{"formula": "BiLaS", "sg": "P4/nmm", "xc": "r²SCAN", "shear modulus [GPa]": 40, "E [GPa]": 99}
{"formula": "NbO₂Pt", "sg": "P-6m2", "xc": "r²SCAN", "shear modulus [GPa]": 114, "E [GPa]": 295}
{"formula": "Ga3Si6P3N16", "sg": "P1", "xc": "r²SCAN", "shear modulus [GPa]": 128, "E [GPa]": 322}
{"formula": "Ba₇O₁₆", "sg": "I4/mmm", "xc": "r²SCAN+rVV10", "shear modulus [GPa]": 27, "E [GPa]": 72}